{"compound": "hafnium-doped GeO2 in the rutile (P42/mnm) structure (Hf on 4.17% of Ge sites, 1.5×10²¹ Hf atoms per cm³)", "system": "periodically repeated neutral dopants, lattice constants fixed at the undoped r2SCAN values, no SOC", "method": "HSE06 on r2SCAN geometries", "remark": "not checked against measurements", "mean energy of the second-lowest Hf d level in the conduction band (above the valence band edge) [eV]": 6.86, "bottom of the second-lowest Hf d level in the conduction band (above the valence band edge) [eV]": 6.57, "top of the second-lowest Hf d level in the conduction band (above the valence band edge) [eV]": 7.08, "filling of the second-lowest Hf d level in the conduction band [%]": 0.0, "share on Hf of the second-lowest Hf d level in the conduction band [%]": 39}